DFT results

## O vacancy with added 2 F near the interface of amorphous HfO2 on monolayer WSe2, 2.0 Å into the a-HfO₂ from interface 1
r²SCAN+rVV10 results
remark: one site in one model; the defect moves or rebonds away from this site; includes a wider rearrangement of the stack; a lower structure may be missing; not checked against measurements
passivation reaction energy (negative if exothermic) exchanging atoms with F2 molecules (Fermi level at mid-gap of monolayer WSe2): -10.08 eV
passivation reaction energy (negative if exothermic) from 2 HF, releasing H2 (Fermi level at mid-gap of monolayer WSe2): -4.46 eV

## O vacancy with added F near the amorphous SiO₂/amorphous InGaZnO₄ interface, 0.8 Å into the a-InGaZnO₄ from interface 1
HISS results
remark: one site in one model; a lower structure may be missing; not checked against measurements
reaction energy of passivation with F₂ as the atomic reservoir, EF at midgap of amorphous InGaZnO₄ (negative if exothermic): -3.66 eV
passivation energy relative to HF less 1/2 H₂, EF at midgap of amorphous InGaZnO₄ (negative if exothermic): -0.62 eV